First-principles data

r2SCAN ΔSCF on r2SCAN+rVV10 geometries gives a surface Ir atom (bonded to H and 9 Ir, and to S of the adsorbate; 0.1 Å above the adsorbate-free surface's top heavy atom; one of 2 alike) beside reacted H2S (split into S (on Ir) and 2 × H (on Ir)) on bare Ir(111) (coverage 0.98 per nm²) (remark: other products may be lower) an Ir 4f7/2 core-electron binding energy (CEBE) from E_F on a scale anchored to one measured line of 60.61 eV, a ΔE_B(Ir 4f7/2) relative to the substrate line of -0.20 eV, an Ir 4f7/2 BE shift from the substrate line (initial-state part only) of -0.29 eV and a final-state component of the Ir 4f7/2 CLS (referenced to the substrate line) of 0.09 eV.